{"compound": "the third intermediate in the aqueous cleavage of the Si-N bond of SiF3-N(SiH3)2 (a cluster model of silicon nitride) by HCl", "system": "3 further explicit waters, etchant at 1 mol/L, its parts already together, associative path; at this point: adduct", "method": "B3LYP-D4/C-PCM", "Si(central)–N(leaving) bond length [Å]": 2.021, "Si–O distance to the incoming group [Å]": 1.644, "bond angle between the newly attached and departing groups [°]": 91}
{"compound": "the first transition state in the aqueous cleavage of the Si-N bond of Si(NH2)F2-NH2 (a cluster model of silicon nitride) by HF with H3O⁺", "system": "3 further explicit waters, etchant at 1 mol/L, its parts already together, associative path; at this point: Si-F forms and H transfer", "method": "B3LYP-D4/C-PCM", "Si(central)–N(leaving) bond length [Å]": 1.661, "absolute value of the imaginary frequency [cm-1]": 134, "internuclear distance of the nascent Si–F bond [Å]": 2.420, "angle of the bond being formed to the leaving-group bond [°]": 78}
{"compound": "third TS of HF2⁻-induced Si–N bond scission in aqueous Si(NHSiH3)2(NH2)-NHSiH3 (a molecular model of silicon nitride)", "system": "3 further explicit waters, etchant at 1 mol/L, associative path; at this point: H transfer", "method": "B3LYP-D4/C-PCM", "Si(central)–N(leaving) bond length [Å]": 1.999, "absolute value of the imaginary frequency [cm-1]": 663}
{"compound": "the transition state of the gas-phase reaction Si(CH3)2(N(CH3)2)2 + Si(OH)(CH3)(OSiH3)2 → Si(CH3)(OSiH3)2(OSi(CH3)2(N(CH3)2)) + HN(CH3)2", "system": "singlet path; second reactant: a molecular model of a silanol beside a methyl; surface modeled: a low-k organosilicate", "method": "ωB97X-D3(BJ)", "length of the breaking Si–N bond [Å]": 1.92, "Mayer bond index of the breaking Si···N bond": 0.72, "length of the breaking H–O bond [Å]": 1.65, "Mayer bond index of the breaking H···O bond": 0.12, "distance between the Si and O atoms of the bond being made [Å]": 2.30, "Mayer's bond order for the nascent silicon-oxygen bond": 0.29}
{"compound": "third transition state in the aqueous cleavage of the Si-N bond of Si(NH2)2F-NHSiH3 (a cluster model of silicon nitride) by HO2⁻ (keeping its O-O bond)", "system": "3 further explicit waters, etchant at 1 mol/L, associative path; at this point: Si-N breaks", "method": "B3LYP-D4/C-PCM", "Si(central)–N(leaving) bond length [Å]": 2.868, "absolute value of the imaginary frequency [cm-1]": 55}
{"compound": "the second transition state in the aqueous cleavage of the Si-N bond of Si(NHSiH3)2(OH)-NHSiH3 (a cluster model of silicon nitride) by F⁻ with NH4⁺", "system": "3 further explicit waters, etchant at 1 mol/L, its parts already together, associative path; at this point: Si-N breaks", "method": "B3LYP-D4/C-PCM", "Si(central)–N(leaving) bond length [Å]": 2.615, "absolute value of the imaginary frequency [cm-1]": 85}
{"compound": "TS2 for Si–N cleavage in Si(OH)3-NHSi(CH3)3 (SiCN cluster model) by F⁻ in water", "system": "3 further explicit waters, etchant at 1 mol/L, associative path; at this point: H transfer", "method": "B3LYP-D4/C-PCM", "Si(central)–N(leaving) bond length [Å]": 1.876, "absolute value of the imaginary frequency [cm-1]": 1084}
{"compound": "reactant complex of the gas-phase protolysis Si(CH3)3(N(CH3)2) + HCOOH → Si(CH3)3(OCHO) + HN(CH3)2", "system": "spin singlet", "method": "ωB97X-D3(BJ)", "r(Si–N) of the scissile bond [Å]": 1.77, "silicon-nitrogen bond order from Mayer analysis for the bond that the reaction breaks": 0.94, "r(H–O) of the scissile bond [Å]": 1.03, "hydrogen-oxygen bond order from Mayer analysis for the bond that the reaction breaks": 0.85, "Si–O distance (bond formed in the reaction) [Å]": 3.55, "Si-O Mayer bond order (bond formed by the reaction)": 0.00}